Within DFT-r2SCAN, ZrIr₂Au (P4/mmm) (+1% uniaxial strain along [001]) is found to have an electronic DOS in a window of about ±0.2 eV centered on the Fermi energy of 0.750 states/eV per atom, a mean magnitude of the group velocity on the Fermi surface of 3.379 10⁵ m/s, an E_strain of 1.286 meV per atom and a uniaxial tensile stress (negative in compression) of 2.325 GPa.
Within WC, BaSr₄Ca₄ (I4/mmm) is found to have an electronic DOS in a window of about ±0.2 eV centered on the Fermi energy of 1.261 states/eV per atom.
Ru₅CoNi₂ (I4/mmm) (at 16 GPa) was studied in DFT-PBEsol, where its electronic DOS in a window of about ±0.2 eV centered on the Fermi energy equals 1.080 states/eV per atom, its DOS spin polarization near E_F equals -4.80 % and its highest spin magnetic moment among all atomic sites equals 1.148 μB.
ZrMo₃ (Fm3̄m) was studied in SCAN, where its electronic DOS in a window of about ±0.2 eV centered on the Fermi energy equals 0.785 states/eV per atom and its mean magnitude of the group velocity on the Fermi surface equals 6.270 10⁵ m/s.
CdMoF₆ (R3̄) (on the lattice of MgMoF6) was studied in DFT-r2SCAN (remark: doubtful: the run may have ended in a false, metastable or unconverged electronic or spin state), where its electronic DOS in a window of about ±0.2 eV centered on the Fermi energy equals 0.746 states/eV per atom and its DOS spin polarization near E_F equals 100 %.
TiCuAl2 (P4/mmm) (on the lattice of TiPtAl2) was studied in mBEEF, where its electronic DOS in a window of about ±0.2 eV centered on the Fermi energy equals 0.489 states/eV per atom and its mean magnitude of the group velocity on the Fermi surface equals 4.399 10⁵ m/s.
Sc₅Pt₄Hg (P4/mmm) was studied in DFT-r2SCAN, where its electronic DOS in a window of about ±0.2 eV centered on the Fermi energy equals 0.553 states/eV per atom.
WIn₂OF₅ (I4mm) (at 3 GPa) was studied in optPBE-vdW, where its electronic DOS in a window of about ±0.2 eV centered on the Fermi energy equals 0.610 states/eV per atom.
In₄N₂AsSb (P4̄m2) (+1.5% uniaxial strain along [100], other dimensions held) was studied in GAM, where its electronic DOS in a window of about ±0.2 eV centered on the Fermi energy equals 0.253 states/eV per atom.
W2C (P-31m) (+1.6% uniaxial strain along [0001], other dimensions held) was studied in DFT-HSE06, where its electronic DOS in a window of about ±0.2 eV centered on the Fermi energy equals 0.445 states/eV per atom.
Nb₄Ru₅Pt (C2/m) was studied in DFT-HSE06, where its electronic DOS in a window of about ±0.2 eV centered on the Fermi energy equals 0.401 states/eV per atom.
Li₃SbS₄ (I4/mmm) was studied in WC, where its electronic DOS in a window of about ±0.2 eV centered on the Fermi energy equals 0.629 states/eV per atom.
Within DFT (LDA), YTaGe (P4/nmm) (remark: doubtful: the average over energy may be far from the value at the Fermi level itself, and can even change the other way) is found to have an electronic DOS in a window of about ±0.2 eV centered on the Fermi energy of 0.977 states/eV per atom.
Within DFT-PBEsol, Ba₃In₂Ge₄ (C2/m) is found to have an electronic DOS in a window of about ±0.2 eV centered on the Fermi energy of 0.148 states/eV per atom.
NiAs-type AlAs (+2% uniaxial strain along [0001], other dimensions held) was studied in DFT-HSE06, where its electronic DOS in a window of about ±0.2 eV centered on the Fermi energy equals 0.171 states/eV per atom, its mean magnitude of the group velocity on the Fermi surface equals 6.728 10⁵ m/s, its E_strain equals 3.736 meV per atom and its uniaxial tensile stress (negative in compression) equals 3.304 GPa.
CuAu-type NbIr was studied in DFT-PBEsol, where its electronic DOS in a window of about ±0.2 eV centered on the Fermi energy equals 0.811 states/eV per atom and its mean magnitude of the group velocity on the Fermi surface equals 6.233 10⁵ m/s.
Within DFT-r2SCAN, ScPt₅Sb (P4/mmm) (+3.6% uniaxial strain along [100], other dimensions held) is found to have an electronic DOS in a window of about ±0.2 eV centered on the Fermi energy of 0.163 states/eV per atom, an E_strain of 17.38 meV per atom and a uniaxial tensile stress (negative in compression) of 8.658 GPa.
Co8Pt (I4/mmm) was studied in HSE12s (remark: doubtful: it relaxed to a cell whose proportions differ from the given one's by over 8%), where its electronic DOS in a window of about ±0.2 eV centered on the Fermi energy equals 0.252 states/eV per atom, its DOS spin polarization near E_F equals -19.18 % and its highest spin magnetic moment among all atomic sites equals 2.402 μB.
α-CTa2 (P-3m1) (at 7.5 GPa) was studied in r2SCAN+rVV10, where its electronic DOS in a window of about ±0.2 eV centered on the Fermi energy equals 0.218 states/eV per atom and its mean magnitude of the group velocity on the Fermi surface equals 5.056 10⁵ m/s.
Within DFT-PBEsol, MgInSnAs (P4mm) is found to have an electronic DOS in a window of about ±0.2 eV centered on the Fermi energy of 0.452 states/eV per atom.
CoNiAuAgSn₄ (Cm) was studied in optB88-vdW, where its electronic DOS in a window of about ±0.2 eV centered on the Fermi energy equals 0.571 states/eV per atom.
Nb₃WMo₃ (Fmm2) (-2.25% uniaxial strain along [010]) was studied in EV93, where its electronic DOS in a window of about ±0.2 eV centered on the Fermi energy equals 0.607 states/eV per atom.
Within DFT-PBEsol, Cu₂Ge (P4/nmm) is found to have an electronic DOS in a window of about ±0.2 eV centered on the Fermi energy of 0.336 states/eV per atom and a structural energy difference relative to the Fm3̄m form of -112.0 meV per atom.
AgCuZnGeTe₄ (I4̄) was studied in DFT-PBEsol, where its electronic DOS in a window of about ±0.2 eV centered on the Fermi energy equals 0.117 states/eV per atom.